## alpha-quartz SiO2, (v_O + Sn_Si) complex, in the q = +2 charge state
DFT (r2SCAN) results
Q_O (Bader, single atom at r = 3.1 Å from the defect centre): -1.39 e
Q_Si (Bader, single atom at r = 3.9 Å from the defect centre): 3.21 e
Q_Si (Bader, single atom at r = 4.2 Å from the defect centre): 3.23 e
Q_O (Bader, single atom at r = 4.5 Å from the defect centre): -1.57 e
Q_Si (Bader, single atom at r = 4.6 Å from the defect centre): 3.21 e
Q_O (Bader, single atom at r = 4.7 Å from the defect centre): -1.65 e

## amorphous Ta2O5 with 4.7 OH/nm², reaction [C2H5O]* + Ru(EtCp)2 → EtCp* + [C2H5O]Ru(EtCp) (Ru(EtCp)2 = bis(ethylcyclopentadienyl)ruthenium) at a full inhibitor layer of ethanol (bound by EtOH + OH* → C2H5O* + H2O; 4.7 per nm²), 10 Pa gas pressure, 1.27 nm² cell
transition-state theory on optB88-vdW//r²SCAN+rVV10 results
remark: not checked against measurements; from a constrained structure, not a true saddle; one patch of a glass that a learned potential made; the products lie above the transition state; the separated products may be too high; the slab has a lower form; with estimated vibrations
log10(r_net / s⁻¹) per site at 150 °C, competing reactions neglected: -25.4
log10(r_net / s⁻¹) per site at 250 °C, competing reactions neglected: -20.9
log10(r_net / s⁻¹) per site at 350 °C, competing reactions neglected: -17.9